[r²SCAN] amorphous In-Zn oxide (In:Zn = 2:1), In atom (with a share of the trapped electrons; neighbours O at 2.11, 2.14, 2.17 and 2.19 Å; nearest metal In at 2.92 Å; 4.39 Å from the defect) at interstitial H (charge -1; as a hydroxyl; nearest metals Zn at 2.5 Å, Zn at 2.6 Å, Zn at 2.6 Å, In at 2.7 Å and In at 2.8 Å) (remark: such values missed their lab check, which had only other elements; a learned potential made the glass; it may ionize in a larger cell; metals trap two of the electrons, and in HSE06 such forms are almost never as stable as charge +1): quadrupole coupling C_Q of ¹¹⁵In = 135 MHz, field-gradient asymmetry η = 0.28
[HSE06 on r2SCAN geometries] amorphous In-Ga-Zn-O (In:Ga:Zn = 3:1:1), In atom (neighbours O at 2.02, 2.02, 2.13 and 2.17 Å; nearest metal Zn at 3.23 Å; 2.23 Å from the defect) at an O vacancy (charge +2; the missing O was bonded to 2 In and 2 Zn; nearest metals Zn at 2.1 Å, In at 2.2 Å, In at 2.4 Å, Zn at 3.1 Å and In at 3.8 Å) (remark: such values missed their lab check, which had only other elements; a learned potential made the glass): quadrupole coupling C_Q of ¹¹⁵In = -378 MHz, field-gradient asymmetry η = 0.70